Calculated properties

According to PBEsol ΔSCF on r2SCAN+rVV10 geometries, an O atom (bonded to H and C, and to Hf of the surface; accepting an H bond from N, donating an H bond to O) of intact adsorbed MeOH on aminated (001) surface of monoclinic HfO<sub>2</sub> with 3.8 bridging NH<sub>2</sub> and 3.8 bridging OH groups per nm² (coverage 0.95 per nm²) (remark: its lab check passed, but had no case like this; the surface is metastable, as it has a lower form) has a core-level O 1s binding energy (from the vacuum level of the adsorbate-free surface, calibrated to one measured line) of 538.14 eV and a core-level O 1s binding-energy shift (relative to the substrate's own line) of 3.32 eV.
At the HSE06 ΔSCF on r2SCAN+rVV10 geometries level, an O atom (bonded to Mo) of intact adsorbed MoOCl4 on bare, unpassivated (-111) surface of the monoclinic polymorph of ZrO<sub>2</sub> (coverage 0.75 per nm²) (remark: its lab check passed, but had no case like this; partly dissociated, with a bond stretched by over 18%) shows a core-level O 1s binding energy (from the vacuum level of the adsorbate-free surface, calibrated to one measured line) of 536.79 eV and a core-level O 1s binding-energy shift (relative to the substrate's own line) of 1.61 eV.
According to PBEsol ΔSCF on r2SCAN+rVV10 geometries, a surface O atom (bonded to H and Si, and to V of the adsorbate; 0.2 Å below the adsorbate-free surface's top heavy atom) beside the adsorbed product of the step O-VOCl2* + H → O-VOCl* + HCl (earlier: VOCl3 binds at O-H and loses Cl as HCl) on OH-terminated α-cristobalite SiO<sub>2</sub>(101) bearing 4.9 single Si–OH groups per square nanometer (coverage 0.61 per nm²) (remark: its lab check passed, but had no case like this; the product may have lower forms) has a core-level O 1s binding energy (from the vacuum level of the adsorbate-free surface, calibrated to one measured line) of 539.82 eV and a core-level O 1s binding-energy shift (relative to the substrate's own line) of 1.88 eV.
At the RPBE ΔSCF on r2SCAN+rVV10 geometries level, an O atom (in C4H10O2P; bonded to H and P, and to W of the surface) of reacted BuPO3H2 (split into C4H10O2P (on W) and OH (on W)) on bare W(110) slab (coverage 0.67 per nm²) (remark: its lab check passed, but had no case like this; other products may be lower) shows a core-level O 1s binding energy (from the Fermi level, calibrated to one measured line) of 532.97 eV.
At the r2SCAN ΔSCF on r2SCAN+rVV10 geometries level, a surface O atom (bonded to Zn, and to In of the adsorbate; 0.7 Å above the adsorbate-free surface's top heavy atom) beside the adsorbed product of the step O-H* + In(NMe2)3 → O-In(NMe2)2* + HNMe2 on (0001) face of wurtzite-structure ZnO after hydroxylation, carrying 5.6 OH bridges per nm² (coverage 0.92 per nm²) (remark: its lab check passed, but had no case like this; the slab has an unscreened polarization field; the slab's own field lowers the top's lines by roughly 0.2 eV against the substrate's; the product may have lower forms) shows a core-level O 1s binding energy (from the vacuum level of the adsorbate-free surface, calibrated to one measured line) of 531.59 eV, a core-level O 1s binding-energy shift (relative to the substrate's own line) of -1.69 eV and an initial-state part of the O 1s shift (relative to the substrate's own line) of -1.62 eV.
According to RPBE ΔSCF on r2SCAN+rVV10 geometries, an O atom (bonded to H and C, and to Al of the surface) of intact adsorbed phenol on clean NiAl(110) slab (coverage 1.08 per nm²) (remark: its lab check passed, but had no case like this) has a core-level O 1s binding energy (from the Fermi level, calibrated to one measured line) of 533.78 eV.
According to PBEsol ΔSCF on r2SCAN+rVV10 geometries, an O atom (in H2O, which has no bond to the surface; bonded to 2 H) of reacted H2O2 (split into H2O (with no bond to the surface) and O (on Si)) on Cl/Si(111) (1 ML, one Cl on each top Si) (coverage 0.87 per nm²) (remark: other products may be lower) has a core-level O 1s binding energy (from the vacuum level of the adsorbate-free surface, calibrated to one measured line) of 537.89 eV.
According to r2SCAN ΔSCF on r2SCAN+rVV10 geometries, an O atom (bonded to Mo) of intact adsorbed MoOCl4 on clean anatase TiO<sub>2</sub>(101) (coverage 0.86 per nm²) (remark: its lab check passed, but had no case like this; partly dissociated, with a bond stretched by over 18%; at best metastable, as a reacted form is lower) has a core-level O 1s binding energy (from the vacuum level of the adsorbate-free surface, calibrated to one measured line) of 537.18 eV, a core-level O 1s binding-energy shift (relative to the substrate's own line) of 1.60 eV, an initial-state part of the O 1s shift (relative to the substrate's own line) of 1.69 eV and a final-state (screening) part of the O 1s shift (relative to the substrate's own line) of -0.09 eV.